Calculated properties

- α-cristobalite SiO2(101) with 4.9 NH2 per nm², etch step (*O)2Si(OH)2 + H2O(g) + H2O(g) → (*O)Si(OH)3 + *OH + H2O(g) (H2O breaking the Si-O back bond, with a second H2O as the proton's relay; once the site has reacted with 1 H2O), 1.63 nm² cell: r²SCAN+rVV10 (remark: the surface is metastable, as it has a lower form) lower limit for the imaginary reaction-coordinate frequency of the activated complex 423 cm-1
- Si(111), with one H on each top Si atom, etch step (*Si)GeH2(OH) + HF(g) + H2O(g) → *SiH + GeH2F(OH)(g) + H2O(g) (HF breaking the last Ge-Si back bond, with H2O as the proton's relay), 1.15 nm² cell: r²SCAN+rVV10 (remark: the reference surface relaxed to a lower form; the saddle covers only part of the step) lower limit for the imaginary reaction-coordinate frequency of the activated complex 231 cm-1
- dimerized Si$_{0.5}$Ge$_{0.5}$(100)-(2×1) with all dimer atoms singly capped by hydrogen, etch step (*Ge)(*Si)Ge(OH)2 + H2O(g) + H2O(g) → (*Ge)Ge(OH)3 + *SiH + H2O(g) (H2O breaking the Ge-Si back bond, with a second H2O as the proton's relay; once the site has reacted with 1 H2O), at the Ge that loses its 2.40 Å bond, starting from O at 1.79 and 1.80 Å, Si at 2.40 Å and Ge at 2.44 Å, 1.22 nm² surface cell: r²SCAN+rVV10 (remark: one random arrangement of the alloy) lower limit for the imaginary reaction-coordinate frequency of the activated complex 835 cm-1
- amorphous Si2N2O with 1.7 NH2, 3.4 OH and 3.4 NH per nm², etch step (*NH)2(*O)Si(OH) + H2O(g) + H2O(g) → (*NH)2Si(OH)2 + *OH + H2O(g) (H2O breaking the Si-O back bond, with a second H2O as the proton's relay), at the Si that starts bonded to O at 1.62, O at 1.66, N at 1.70 and N at 1.73 Å, whose 1.66 Å bond breaks, 1.18 nm² cell: r²SCAN+rVV10 (remark: one patch of a glass that a learned potential made; one site of one small amorphous model; the surface is metastable, as it has a lower form) lower limit for the imaginary reaction-coordinate frequency of the activated complex 252 cm-1
- hydroxylated α-Al$_{2}$O$_{3}$(0001) slab carrying 15.3 bridging OH groups per square nanometre, reaction O-H* + B(NMe2)3 → O-B(NMe2)2* + HNMe2 (first ligand exchange), simulation box cross-sectional area: 1.37 nm2: r²SCAN+rVV10 (remark: so low a frequency is only rough) lower limit for the imaginary reaction-coordinate frequency of the activated complex 172 cm-1
- bare AlN(10-10), etch step *AlCl + HCl(g) → *AlCl-Cl + H (on 1 N), where Cl is shared with Al (HCl splitting its H-Cl bond; once the site has reacted with 1 HCl), 0.93 nm² cell: r²SCAN+rVV10 (remark: the molecule first splits at other atoms; the saddle covers only a later part of the step; so low a frequency is only rough) lower limit for the imaginary reaction-coordinate frequency of the activated complex 47 cm-1